First-principles data

Q: What does HSE06 on r2SCAN geometries give for an O atom (bonded to 2 In and 2 Zn; 3.00 Å from the defect) at interstitial H (charge -1; as H on metal; nearest metals Zn at 1.6 Å, Zn at 1.6 Å, In at 2.9 Å, In at 2.9 Å and In at 3.2 Å) in a-In-Zn-O (cation ratio In:Zn = 1:1) (remark: such values missed their lab check; a learned potential made the glass; usually not the lowest form at this charge; includes a lasting rearrangement of the glass)?
A: The nuclear quadrupole coupling constant C_Q of ¹⁷O is 2.81 MHz.